DFT results

With DFT-r2SCAN, we obtain for Cu2AgAu (P4/mmm) an interband ε2 (0.5 eV) of 37, an interband ε2 (0.75 eV) of 22, an interband ε2 (1 eV) of 9.0, an interband ε2 (1.25 eV) of 3.8, an interband ε2 (1.5 eV) of 1.9 and an interband ε2 (2 eV) of 4.7.
Calculations on Nb₃Rh₃Pd₂ (Pmmm) with DFT-r2SCAN yield an interband ε2 (3 eV) of 20 and an interband ε2 (5 eV) of 10.
With DFT-r2SCAN, we obtain for Sr₃Ge₃Si (C2/m) an interband ε2 (0.5 eV) of 18, an interband ε2 (0.75 eV) of 22, an interband ε2 (1 eV) of 19, an interband ε2 (1.25 eV) of 17, an interband ε2 (1.5 eV) of 14 and an interband ε2 (2 eV) of 13.
Calculations on Zr₁₂TiIn₃ (P4/mmm) with DFT-r2SCAN yield an interband ε2 (3 eV) of 14 and an interband ε2 (5 eV) of 6.2.
Calculations on TiV₅Au₂ (P4̄m2) with DFT-r2SCAN yield an interband ε2 (0.5 eV) of 95, an interband ε2 (0.75 eV) of 62, an interband ε2 (1 eV) of 47, an interband ε2 (1.25 eV) of 42, an interband ε2 (1.5 eV) of 38 and an interband ε2 (2 eV) of 29.
With DFT-r2SCAN, we obtain for BaCuP2 (Cmcm) an interband ε2 (3 eV) of 9.0 and an interband ε2 (5 eV) of 8.5.
Calculations on YCoIr (Imma) with DFT-r2SCAN yield an interband ε2 (0.5 eV) of 51, an interband ε2 (0.75 eV) of 47, an interband ε2 (1 eV) of 46, an interband ε2 (1.25 eV) of 36, an interband ε2 (1.5 eV) of 30 and an interband ε2 (2 eV) of 24.
Calculations on Li₇Sn₂ (Cmmm) with DFT-r2SCAN yield an interband ε2 (0.5 eV) of 5.3, an interband ε2 (0.75 eV) of 8.1, an interband ε2 (1 eV) of 17, an interband ε2 (1.25 eV) of 16, an interband ε2 (1.5 eV) of 17 and an interband ε2 (2 eV) of 21.
With r²SCAN+rVV10, we obtain for Ba₂NiRhBi₄ (Amm2) an interband ε2 (3 eV) of 9.4 and an interband ε2 (5 eV) of 7.7.
With DFT-r2SCAN, we obtain for ErS (Fm3̄m) an interband ε2 (0.5 eV) of 5.4, an interband ε2 (0.75 eV) of 2.3, an interband ε2 (1 eV) of 1.5, an interband ε2 (1.25 eV) of 1.5, an interband ε2 (1.5 eV) of 1.3 and an interband ε2 (2 eV) of 1.2.
With DFT-r2SCAN, we obtain for ScGe2 (I41/amd) an interband ε2 (0.5 eV) of 83, an interband ε2 (0.75 eV) of 45, an interband ε2 (1 eV) of 33, an interband ε2 (1.25 eV) of 29, an interband ε2 (1.5 eV) of 23 and an interband ε2 (2 eV) of 18.
With DFT-r2SCAN, we obtain for ScTi₂W (P4/mmm) an interband ε2 (0.5 eV) of 50, an interband ε2 (0.75 eV) of 43, an interband ε2 (1 eV) of 30, an interband ε2 (1.25 eV) of 24, an interband ε2 (1.5 eV) of 21 and an interband ε2 (2 eV) of 20.
Calculations on Yb2Pd6In13 (C2/m) with DFT-r2SCAN yield an interband ε2 (3 eV) of 10 and an interband ε2 (5 eV) of 5.9.
Calculations on Ag₄AuIn (Cmmm) with DFT-r2SCAN yield an interband ε2 (0.5 eV) of 85, an interband ε2 (0.75 eV) of 53, an interband ε2 (1 eV) of 17, an interband ε2 (1.25 eV) of 9.5, an interband ε2 (1.5 eV) of 8.2 and an interband ε2 (2 eV) of 5.9.
Calculations on Y3RhIr2Ga2Sn (Amm2) with DFT-r2SCAN yield an interband ε2 (0.5 eV) of 66, an interband ε2 (0.75 eV) of 55, an interband ε2 (1 eV) of 36, an interband ε2 (1.25 eV) of 26, an interband ε2 (1.5 eV) of 21 and an interband ε2 (2 eV) of 13.
With DFT-r2SCAN, we obtain for ZrAgAu₂ (Pmmn) an interband ε2 (0.5 eV) of 56, an interband ε2 (0.75 eV) of 33, an interband ε2 (1 eV) of 27, an interband ε2 (1.25 eV) of 23, an interband ε2 (1.5 eV) of 19 and an interband ε2 (2 eV) of 19.
With DFT-r2SCAN, we obtain for Ca₃Pt₈In (R3m) an interband ε2 (3 eV) of 16 and an interband ε2 (5 eV) of 7.1.
Calculations on TiPd₄Au₂ (C2/m) with DFT-r2SCAN yield an interband ε2 (0.5 eV) of 66, an interband ε2 (0.75 eV) of 48, an interband ε2 (1 eV) of 40, an interband ε2 (1.25 eV) of 35, an interband ε2 (1.5 eV) of 37 and an interband ε2 (2 eV) of 44.
Calculations on MgPd5Cu4 (P4/mmm) with DFT-r2SCAN yield an interband ε2 (0.5 eV) of 23, an interband ε2 (0.75 eV) of 20, an interband ε2 (1 eV) of 26, an interband ε2 (1.25 eV) of 32, an interband ε2 (1.5 eV) of 31 and an interband ε2 (2 eV) of 18.
Calculations on Ba3Ge5 (Cmcm) with DFT-r2SCAN yield an interband ε2 (3 eV) of 14 and an interband ε2 (5 eV) of 8.0.
Calculations on Sr₃Ga₄Ge₂ (C2/m) with DFT-r2SCAN yield an interband ε2 (3 eV) of 14 and an interband ε2 (5 eV) of 6.5.
Calculations on Sr3Pd2Ga3 (Cmcm) with DFT-r2SCAN yield an interband ε2 (0.5 eV) of 91, an interband ε2 (0.75 eV) of 54, an interband ε2 (1 eV) of 35, an interband ε2 (1.25 eV) of 24, an interband ε2 (1.5 eV) of 18 and an interband ε2 (2 eV) of 12.
With DFT-r2SCAN, we obtain for CaRhIn (Pnma) an interband ε2 (0.5 eV) of 59, an interband ε2 (0.75 eV) of 43, an interband ε2 (1 eV) of 30, an interband ε2 (1.25 eV) of 24, an interband ε2 (1.5 eV) of 22 and an interband ε2 (2 eV) of 16.
With DFT-r2SCAN, we obtain for MgHfPd₄Zn₂ (P4/mmm) an interband ε2 (3 eV) of 11 and an interband ε2 (5 eV) of 6.4.
Calculations on Ba2Mg4In3Ga (P-4m2) with DFT-r2SCAN yield an interband ε2 (3 eV) of 13 and an interband ε2 (5 eV) of 3.3.
Calculations on La₂Pt₄ZnAl₃ (P4̄m2) with DFT-r2SCAN yield an interband ε2 (3 eV) of 8.3 and an interband ε2 (5 eV) of 7.2.
With DFT-r2SCAN, we obtain for RhIrZn₆ (Pmm2) an interband ε2 (3 eV) of 10 and an interband ε2 (5 eV) of 9.0.
Calculations on Zr₆NiSb₂ (P6̄2m) with DFT-r2SCAN yield an interband ε2 (0.5 eV) of 41, an interband ε2 (0.75 eV) of 34, an interband ε2 (1 eV) of 31, an interband ε2 (1.25 eV) of 33, an interband ε2 (1.5 eV) of 30 and an interband ε2 (2 eV) of 20.
Calculations on ZrRh₂In₂ (P3̄m1) with DFT-r2SCAN yield an interband ε2 (0.5 eV) of 42, an interband ε2 (0.75 eV) of 29, an interband ε2 (1 eV) of 19, an interband ε2 (1.25 eV) of 18, an interband ε2 (1.5 eV) of 16 and an interband ε2 (2 eV) of 15.
Calculations on Y3Ag2Ga9 (Immm) with DFT-r2SCAN yield an interband ε2 (3 eV) of 19 and an interband ε2 (5 eV) of 6.8.
With DFT-r2SCAN, we obtain for Sr3CaNi (Pm-3m) an interband ε2 (0.5 eV) of 37, an interband ε2 (0.75 eV) of 38, an interband ε2 (1 eV) of 33, an interband ε2 (1.25 eV) of 23, an interband ε2 (1.5 eV) of 17 and an interband ε2 (2 eV) of 7.2.
Calculations on Zr₄TiBi (C2/c) with DFT-r2SCAN yield an interband ε2 (0.5 eV) of 77, an interband ε2 (0.75 eV) of 57, an interband ε2 (1 eV) of 42, an interband ε2 (1.25 eV) of 34, an interband ε2 (1.5 eV) of 29 and an interband ε2 (2 eV) of 23.